We ran DFT-r2SCAN on an O atom (bonded to 2 Ga and 1 Zn; 3.28 Å from the defect) (the higher in coupling of 2 such) at interstitial H (charge -1; as a hydroxyl; nearest metals Ga at 2.4 Å, Zn at 2.5 Å, Zn at 2.5 Å, Ga at 2.8 Å and In at 3.0 Å) in amorphous In-Ga-Zn oxide (In:Ga:Zn = 1:4:1) (remark: such values missed their lab check; a learned potential made the glass; it may ionize in a larger cell; metals trap two of the electrons, and in HSE06 such forms are almost never as stable as charge +1) and found that its nuclear quadrupole coupling constant C_Q of ¹⁷O is 4.39 MHz and its quadrupolar asymmetry is 0.48.
When one impact of a neutral 25 eV Ar atom on bare Mo(110) (incident along the normal, on a line that passes 0.87 Å from Mo at the top and 0.84 Å from Mo 2.1 Å below the top, slab at 0 K, depths below the host's highest atom, negative above it) is calculated with r2SCAN molecular dynamics (remark: one trajectory, not a mean), the kinetic energy carried by the projectile 1.2 fs into the trajectory is 25.03 eV, the kinetic energy carried by the projectile 7.1 fs into the trajectory is 25.00 eV, the kinetic energy carried by the projectile 13 fs into the trajectory is 24.80 eV, the kinetic energy carried by the projectile 19 fs into the trajectory is 23.77 eV, the kinetic energy carried by the projectile 25.3 fs into the trajectory is 16.90 eV and the kinetic energy carried by the projectile 30 fs into the trajectory is 7.44 eV.
When the gas-phase dissociative electron attachment e⁻ + SnH3Me → SnH2Me⁻ + H is calculated with r2SCAN-D4//ωB97X-D3(BJ) (remark: not checked against measurements), the thermodynamic energy threshold E<sub>thr</sub> at 0 K is 1.44 eV.
When the reaction O-H* + O-SiCl3* → (O)2SiCl2* + HCl (later ligand exchange; following O-H* + SiCl4 → O-SiCl3* + HCl; the grafted Si is bonded to one O of the surface) on amorphous InGaZnO4 with 6.9 OH per nm² (1.16 nm² cell) is calculated with transition-state theory on ωB97M-V//r2SCAN+rVV10 (remark: r2SCAN+rVV10 missed its lab check on barriers; may be largely strain; one patch of a glass that a learned potential made), the log10(k/s⁻¹) at 100 °C is 4.2, the log10(k/s⁻¹) at 200 °C is 5.6, the log10(k/s⁻¹) at 300 °C is 6.6 and the log10(k/s⁻¹) at 400 °C is 7.2.